DFT results

We ran PET-OMAD-S (machine-learned potential) on Al3 As3 Ga1 Sb1 [R3m] (under uniaxial strain of -3.6% in the [1-100] direction, other dimensions fixed) and found that its lowest zone-center optical phonon frequency (negative if imaginary) is 41.57 cm-1. When H6 Na1 Ru1 Y1 [F-43m] is calculated with PBEsol, the static relative permittivity is 12.2. When As4 Cu1 Ta2 [P-4m2] is calculated with r2SCAN, the atomic volume is 17.4 Å³ per atom. We ran PBEsol+DMFT on Co3 N1 Pt1 [Pm-3m] (-1% biaxial strain parallel to (001)) and found that its highest long-lived on-site d-electron moment in the paramagnetic (PM) phase is 0.866 μB, its largest instantaneous d-shell moment m_inst is 1.641 μB and its quasi-particle mass in units of the bare band mass is 2.346. When In2 S3 [C2/m] is calculated with r2SCAN50, the calculated minimum direct band gap is 4.353 eV. Experimentally, In2 S3 (β, I41/amd) has a smallest direct gap of 2.0 eV (300 K, optical). When Au2 Lu1 O6 Sc1 [P2/m] (+3% biaxial strain parallel to (100)) is calculated with r2SCAN+SOC, the calculated energy band gap is 0.27 eV. When TiPtGe [P-62m] is calculated with HSE06 (remark: doubtful: it includes the strain energy of another functional's geometry), the ΔE_f is -0.88 eV/atom. We ran PBEsol+D3 on Ba1 Sr1 Te2 [R-3m] (uniaxially strained by +1.5% along [11-20]) and found that its atomic volume is 38.2 Å³ per atom. When epsilon-Bi2O3 [Pccn] (+3% biaxial strain in the (100) plane) is calculated with r2SCAN, the d_max from Bi to its first coordination shell is 2.669 angstrom and the perpendicular strain ε_⊥ along the (100) normal is -3.461 %. We ran PBEsol on As1 Ga6 N5 [P31m] and found that its directionally averaged hole effective mass (harmonic mean) is 0.338 m_e, its Voigt–Reuss–Hill shear modulus is 86.55 GPa, its E_Hill is 218.9 GPa, its C11 is 277.4 GPa and its C12 is 102.5 GPa. When Cd3STe2 [P-3m1] is calculated with vdW-DF-cx, the atomic volume is 24.9 Å³ per atom. We ran HSE06 on MoNiAu2 [P4mm] and found that its calculated energy band gap is 0.00 eV.